{"compound": "Ge-I", "system": "substitutional Nb impurity, q = +1, Nb displaced from the lattice site on relaxation, similar to a vacancy–interstitial complex", "method": "HSE06 hybrid DFT", "remark": "rough, as its electronic state depends on the k-points; the force constants are rough", "stretching force constant between Nb and Ge (the nearest Ge among the neighbors of Nb and of its starting site) [eV/Å²]": 8.2, "stretching force constant between Nb and Ge (the 2nd to 3rd nearest Ge among the neighbors of Nb and of its starting site) [eV/Å²]": 5.5, "stretching force constant between Nb and Ge (the 4th to 6th nearest Ge among the neighbors of Nb and of its starting site) [eV/Å²]": 5.4, "stretching force constant between Nb and Ge (the 7th to 8th nearest Ge among the neighbors of Nb and of its starting site) [eV/Å²]": 1.6, "stretching force constant between Nb and Ge (the 9th nearest Ge among the neighbors of Nb and of its starting site) [eV/Å²]": 1.4, "stretching force constant between Nb and Ge (the 10th nearest Ge among the neighbors of Nb and of its starting site) [eV/Å²]": 0.3}
{"compound": "Mg/Ta co-substituted GaN in the layered hexagonal phase, kept flat, with cation-site fractions of 16.7% and 8.33%, respectively", "system": "zero pressure, one Ga36Mg8Ta4N48 SQS", "method": "r2SCAN+rVV10", "effective coordination number of N": 4.0, "mean bond length of N [Å]": 1.996}
{"compound": "bare Co(0001)", "system": "ordered monolayer of the phosphonic acid C7H9O3P (R-PO(OH)2 → RPO3H* + ½ H2, R = benzyl), 4.76 molecules per nm², 2 per cell", "method": "rev-vdW-DF2", "remark": "this kind of calculation missed its lab check", "monolayer thickness (from the uncoated surface's top atom to the molecules', not counting H) [Å]": 8.2}
{"compound": "amorphous Ga2O3", "system": "Ga atom (bonded to 5 O; to 4 O without the defect; 2.70 Å from the defect) at interstitial H (charge -1; as a hydroxyl; nearest metals Ga at 2.5 Å, Ga at 2.5 Å, Ga at 2.7 Å, Ga at 2.9 Å and Ga at 3.1 Å)", "method": "r2SCAN meta-GGA", "remark": "such values missed their lab check; a learned potential made the glass; metals trap two of the electrons", "quadrupole coupling C_Q of ⁷¹Ga [MHz]": -19.0, "field-gradient asymmetry η": 0.30}
{"compound": "β-Si3N4 (0001) surface with NH2 and NH coverages of 6.0 and 6.0 nm⁻², loaded with 5.3 nm⁻² HCl", "system": "one impact of a neutral 50 eV Ar atom, normal impact, aimed 0.1 Å from the top Si atom, perpendicular distances of the path 1.22 Å to H 4.1 Å above the top and 0.33 Å to H 3.1 Å above the top, slab temperature 0 K, depth zero at the host's highest atom, positive into the slab, negative above", "method": "r2SCAN molecular dynamics", "remark": "the total energy wasn't well conserved; one trajectory, not a mean", "kinetic energy of the projectile (at 24.3 fs) [eV]": 24.25, "kinetic energy of the projectile (at 30.1 fs) [eV]": 20.76, "kinetic energy of the projectile (at 63.2 fs) [eV]": 10.67, "kinetic energy of the projectile (at 150.1 fs) [eV]": 1.11, "kinetic energy of the projectile (at 273 fs) [eV]": 2.20, "kinetic energy of the projectile (at 379.4 fs) [eV]": 1.34}
{"compound": "SiO2 (amorphous, 4.1 surface OH per nm²)", "system": "C atom (in a molecule with no bond to the surface; bonded to H, 2 C and Ru; one of 5 alike) of intact adsorbed (2,4-dimethylpentadienyl)(ethylcyclopentadienyl)ruthenium, adsorbed at a surface density of 0.69 × 10¹⁴ per cm²", "method": "HSE06 ΔSCF on r2SCAN+rVV10 geometries", "remark": "not checked against measurements; one small patch, and a learned potential made the glass; the surface is metastable, as it has a lower form", "core-level C 1s binding-energy shift (relative to C bonded to H, 2 C and Ru in gaseous Ru(EtCp)(dmpd), a mean over 5 such atoms) [eV]": 0.01}
{"compound": "a Ge dangling bond (backed by three Ge) near the interface of Al2O3 on Ge(001)", "system": "0.7 Å into the Ge from interface 1, the upper (001) face of Ge against Al2O3, total charge 0, reaction: among the atoms of Ge-H + HF, a step that breaks Ge-F, Ge-H, Ge-O, Al-O, O-Al and O-H and forms Ge-O, Ge-O, Ge-F, Al-O, Al-O, Al-F and H-H", "method": "r2SCAN meta-GGA", "remark": "one path at one site in one model; a more direct path may be much lower; an end point may not be fully relaxed; may include a change elsewhere in the stack; more than one step, with one saddle converged; the path dips below its start; not checked against measurements", "forward barrier [eV]": 1.28}
{"compound": "polar orthorhombic (Pca21) ZrO2 with La on 9.38% of the cation sites and V on 9.38% of the cation sites", "system": "zero pressure, one Zr26La3V3O64 SQS", "method": "DFT (PBEsol)", "remark": "not checked against measurements; the polar phase is strongly distorted", "calculated band gap (counting any defect levels) [eV]": 2.06}